Simulation summary

ordered K0.5Na0.5I (R-3m), (11-20)-oriented surface, 4.7-Å-thick slab by PW91 => VBM depth below vacuum 5.38 eV
Ni3Cd2Sn2 (C2/m) by optB88-vdW (remark: doubtful: it includes the strain energy of another functional's geometry) => heat of formation -0.01 eV per atom
HfSnN2Cl2, sheet by HSE06 => calculated bandgap energy 2.67 eV
ordered Na0.5Li0.5O2 (P2/m), (110)-oriented surface, 5.1-Å-thick slab by PBEsol => E_vac − E_F 4.80 eV
TiVO4 (Cmmm), (010) surface, 6.5 Å film by PBEsol => E_vac − E_F 5.19 eV
Cd3Hg2S3Se2 (R3m), (11-20) surface, 4.3 Å film by PBE => VBM depth below vacuum 5.70 eV
K2RhF6 (potassium hexafluororhodate(IV)), (10-10)-oriented slab, with a thickness of about 10 Å by AM05 => E_vac − E_F 5.06 eV
CrMnSb2 (Pnnm) by r2SCAN => density of states within about 0.4 eV of the Fermi energy 0.415 states/eV per atom, largest on-site spin moment 3.554 μ_B
Ti5C2N3 (C2/m), point defect P_C, 1 out of 6 by MACE-MPA-0 (machine-learned potential) => substitutional energy 1.19 eV
ordered Ga0.5Al0.5 (C2/m), neutral point defect V_Ga, 36-atom simulation cell, Al-rich chemical potentials by PBE (remark: doubtful: it includes the strain energy of another functional's geometry) => defect formation enthalpy ΔH_f 0.15 eV
TaWMo2Se8, nanosheet by PBEsol => mean nearest-neighbour distance 2.530 angstrom, z_max − z_min of the atomic positions 3.364 angstrom, a-axis length 6.609 angstrom, unit-cell parameter b 11.45 angstrom, average distance between Ta and its 6 nearest neighbours 2.555 angstrom, average distance between W and its 6 nearest neighbours 2.529 angstrom
W5Mo (Cmmm), point defect Ta_W (site 2 of 3), x_Ta = 20% by PBE => density of states within about 0.4 eV of the Fermi energy 0.463 states/eV per atom